DFT results

At the PBEsol level, the (11-20) surface of K4ZnP2 (R-3m) (13.9 Å film) shows a ⟨dNN⟩ of 2.760 angstrom, a slab thickness d between the centres of the outermost atoms of 11.21 angstrom and a min. internuclear distance of 2.193 angstrom.
According to LDA, a (100)-oriented rutile VO2 surface (P42/mnm, #136) (film thickness 6.8 Å) has a ⟨dNN⟩ of 1.799 angstrom, a slab thickness d between the centres of the outermost atoms of 6.474 angstrom and a min. internuclear distance of 1.755 angstrom.
At the PBE level, the (010) surface of sinoite (Si2N2O) (film thickness 8.3 Å) shows a ⟨dNN⟩ of 1.663 angstrom, a slab thickness d between the centres of the outermost atoms of 7.017 angstrom and a min. internuclear distance of 1.619 angstrom.
According to PBEsol, a (010)-oriented Si2P2S surface (Cmc21, #36) (film thickness 12.5 Å) has a ⟨dNN⟩ of 2.177 angstrom, a slab thickness d between the centres of the outermost atoms of 10.71 angstrom and a min. internuclear distance of 2.108 angstrom.
According to PBEsol, a (010)-oriented CdSb-type ZnSb surface (film thickness 11.5 Å) has a ⟨dNN⟩ of 2.599 angstrom, a slab thickness d between the centres of the outermost atoms of 9.651 angstrom and a min. internuclear distance of 2.545 angstrom.
At the PBE+D3(BJ) level, an atomically thin sheet of Mo3Se4 (R-3m, #166) (1 ML) shows a ⟨dNN⟩ of 2.535 angstrom, an out-of-plane distance between the outermost atoms of 11.37 angstrom and a length of lattice vector a of 3.124 angstrom.
According to PBEsol, the (110) surface of Heusler LiPd2Ga (Fm-3m) (4.2 Å film) has a ⟨dNN⟩ of 2.585 angstrom, a slab thickness d between the centres of the outermost atoms of 3.154 angstrom and a min. internuclear distance of 2.532 angstrom.
According to PBE, a (110)-oriented InBi surface (F-43m, #216) (film thickness 4.8 Å) has a ⟨dNN⟩ of 2.931 angstrom, a slab thickness d between the centres of the outermost atoms of 3.114 angstrom and a min. internuclear distance of 2.931 angstrom.
According to PBEsol, a (10-10)-oriented MoAl5 surface (P6322, #182) (film thickness 4.2 Å) has a ⟨dNN⟩ of 2.634 angstrom, a slab thickness d between the centres of the outermost atoms of 2.937 angstrom and a min. internuclear distance of 2.590 angstrom.
At the PBE level, a (001)-oriented rock-salt ZrN surface (film thickness 13.8 Å) shows a ⟨dNN⟩ of 2.238 angstrom, a slab thickness d between the centres of the outermost atoms of 11.58 angstrom and a min. internuclear distance of 2.142 angstrom.
At the PBEsol level, the (11-20) surface of Hg (P63/mmc) (21.1 Å film) shows a ⟨dNN⟩ of 3.128 angstrom and a min. internuclear distance of 3.082 angstrom.
At the PBEsol level, a (010)-oriented ordered W0.8Mo0.2 surface (Fmmm, #69) (film thickness 6.7 Å) shows a ⟨dNN⟩ of 2.664 angstrom, a slab thickness d between the centres of the outermost atoms of 4.309 angstrom and a min. internuclear distance of 2.653 angstrom.
According to r2SCAN, an atomically thin sheet of ordered HfSTe0.75Se0.25 has a ⟨dNN⟩ of 2.635 angstrom, an out-of-plane distance between the outermost atoms of 3.751 angstrom, a length of lattice vector a of 7.565 angstrom, a cell parameter along the b axis of 13.06 angstrom, a mean Se–neighbor distance (3 nearest neighbors) of 2.655 angstrom and a mean Te–neighbor distance (3 nearest neighbors) of 2.881 angstrom.
At the PBE+D3(BJ) level, an atomically thin sheet of TiSn2Se6 (C2/m, #12) (1 ML) shows a ⟨dNN⟩ of 2.636 angstrom, an out-of-plane distance between the outermost atoms of 3.251 angstrom, a length of lattice vector a of 3.684 angstrom and a cell parameter along the b axis of 19.75 angstrom.
According to PBE+D3(BJ), an atomically thin sheet of W2MoS6 (Cm, #8) (1 ML) has a ⟨dNN⟩ of 2.406 angstrom, an out-of-plane distance between the outermost atoms of 3.150 angstrom, a length of lattice vector a of 3.157 angstrom and a cell parameter along the b axis of 16.41 angstrom.
At the PBEsol level, the (010) surface of Sn3Ge3SeS2Te3 (Cm) (12.4 Å film) shows a ⟨dNN⟩ of 2.617 angstrom, a slab thickness d between the centres of the outermost atoms of 10.59 angstrom and a min. internuclear distance of 2.465 angstrom.
At the PBE+D3(BJ) level, a sheet of ZrVAs2Cl2 (Pm) (2 layers) shows a ⟨dNN⟩ of 2.499 angstrom, an out-of-plane distance between the outermost atoms of 9.329 angstrom and a mean spacing of neighbouring layers of 6.061 angstrom.
According to PBEsol, a (001)-oriented ordered Al0.5Ga0.5P surface (Pmmn, #59) (film thickness 7.2 Å) has a ⟨dNN⟩ of 2.435 angstrom, a slab thickness d between the centres of the outermost atoms of 5.522 angstrom and a min. internuclear distance of 2.433 angstrom.
At the PBEsol level, a (11-20) film of Sb (about 11 Å thick, with Sn for the outermost Sb) shows a ⟨dNN⟩ of 2.936 angstrom, an out-of-plane distance between the outermost atoms of 8.543 angstrom and a substituent–host NN distance in the slab of 2.944 angstrom.
According to PBEsol, a (11-20)-oriented ordered In0.5Ga0.5P0.5Sb0.5 surface (R3m, #160) (film thickness 8.4 Å) has a ⟨dNN⟩ of 2.499 angstrom, a slab thickness d between the centres of the outermost atoms of 7.656 angstrom and a min. internuclear distance of 2.367 angstrom.
According to r2SCAN, a (110)-oriented zinc-blende AlAs surface (F-43m, #216) (film thickness 4.0 Å) has a ⟨dNN⟩ of 2.383 angstrom, a slab thickness d between the centres of the outermost atoms of 2.428 angstrom and a min. internuclear distance of 2.383 angstrom.
According to PBEsol, a (010)-oriented TiTaMo2 surface (Imm2, #44) (film thickness 8.9 Å) has a ⟨dNN⟩ of 2.625 angstrom, a slab thickness d between the centres of the outermost atoms of 6.559 angstrom and a min. internuclear distance of 2.571 angstrom.
According to PBEsol, a (010)-oriented o-ZrRuP surface (film thickness 5.8 Å) has a ⟨dNN⟩ of 2.450 angstrom, a slab thickness d between the centres of the outermost atoms of 3.910 angstrom and a min. internuclear distance of 2.252 angstrom.
According to PBEsol, the (11-20) surface of 6R-CaGe2 (R-3m) (4.0 Å film) has a ⟨dNN⟩ of 2.559 angstrom, a slab thickness d between the centres of the outermost atoms of 2.305 angstrom and a min. internuclear distance of 2.322 angstrom.